Compound & Symmetry & Case & Functional & Result \\
\hline
wurtzite AlAs & P6$_3$mc & - & PBEsol & lattice constant a 4.011 Å; lattice constant c 6.582 Å \\
VHfS$_4$ & P$\bar{3}$m1 & niobium at the vanadium position, 1 in every 4 substituted & LDA & density of states within about 0.4 eV of the Fermi level 0.399 states/eV per atom; spin polarisation near the Fermi level 55.47 %; net spin moment of the cell 3.825 μB; largest spin moment on one atom 1.177 μB \\